Formula	Symmetry	Case	Method	Remark	Surface energy σ [J/m²]
Tl₂SeCl₄(100) slab	P4/mmm	-	r2SCAN	may be polar	0.3
BeHgS₂(001) slab	I4̄2d	-	r2SCAN	-	0.6
Zn₂GeSiN₄(101) slab	P2₁	-	r2SCAN	may be polar	2.1
alumotantite (TaAlO₄)	-	(001) facet	r2SCAN	-	1.3
AlICl₂(001) slab	C2/m	-	r2SCAN+rVV10	-	0.1
RuO2	P42/mnm	(100) surface	r2SCAN	-	1.7
Ga₂AgLi₂(011̄5) slab	R3̄m	-	r2SCAN	-	0.6
Fe13Si2	P-1	(1-10) surface	r2SCAN	-	2.5
Nb₃NiS₆(0001) slab	P6₃22	-	r2SCAN	-	0.5
KNdC₂O₆(001) slab	Pc	-	r2SCAN+rVV10	may be polar	0.7
RhBaP(221) slab	P2₁3	-	r2SCAN	-	1.0
ZnFe₉Ge₂(001) slab	I4/mmm	-	r2SCAN	-	1.9
SrP₂(010) slab	P2₁/c	-	r2SCAN+rVV10	-	0.7
Cd₆PbO₈(100) slab	Fm3̄m	-	r2SCAN	-	0.7
NiAsO₃(1̄21) slab	P1	-	r2SCAN	-	0.8
alpha-AgMgSb(110) slab	-	-	r2SCAN	perhaps lowered by a distortion	0.5
Au₅Pt₄(001) slab	I4/mmm	-	r2SCAN+rVV10	-	1.4
Mn₆ScSi₆(202̄1) slab	P6/mmm	-	r2SCAN	-	2.0
LaTa3O9	P21/m	(10-2) surface	r2SCAN	-	0.6
La₃CSb(101̄0) slab	P6₃/mmc	-	r2SCAN	-	0.5
Co₄Nb₄Si₇(110) slab	I4/mmm	spin-unpolarized	r2SCAN	-	2.4
YRbO₂(101̄7) slab	R3̄m	-	r2SCAN	-	0.7
In₂AuY(101) slab	I4/mmm	-	r2SCAN	-	1.0
ZnBa(201) slab	Pnma	-	r2SCAN	-	0.5